Compound, Space group, Theory, Remark, B/G ratio, Compressional wave velocity [km s⁻¹], Speed of sound (transverse waves) [km s⁻¹], Debye sound velocity v_D [km s⁻¹], T_D [K], Minimum lattice contribution to the thermal conductivity [W/(m·K)]
intermetallic ZrMn4Al8, I4/mmm, r²SCAN, "metallic, and in good metals electrons carry most of the heat", 1.36, 6.98, 4.26, 4.70, 568, 1.4
Cu2ZnMnS4, I-42m, r²SCAN, "metallic, and in good metals electrons carry most of the heat", 3.56, 4.98, 2.25, 2.54, 286, 0.75
Ca2NiRh4As3 (calcium nickel rhodium arsenide), P-4m2, r²SCAN, "metallic, and in good metals electrons carry most of the heat", 3.23, 5.08, 2.38, 2.68, 308, 0.82
Y2MgPtO6 (yttrium magnesium platinum oxide), R3, r²SCAN, -, 2.15, 5.52, 2.96, 3.30, 430, 1.2
La4YAs5 (lanthanum yttrium arsenide), I4/m, r2SCAN+rVV10, "metallic, and in good metals electrons carry most of the heat", 1.59, 4.77, 2.79, 3.09, 302, 0.62
FeAuO3 (iron gold oxide), C2/m, r2SCAN+U, -, 3.69, 4.69, 2.09, 2.36, 303, 0.92
ReGe2 (rhenium germanide), C2/m, r²SCAN, "metallic, and in good metals electrons carry most of the heat", 1.64, 5.22, 3.03, 3.36, 396, 0.98
V4O3F9, P1, r2SCAN+U, -, 0.67, 5.07, 3.58, 3.88, 498, 1.3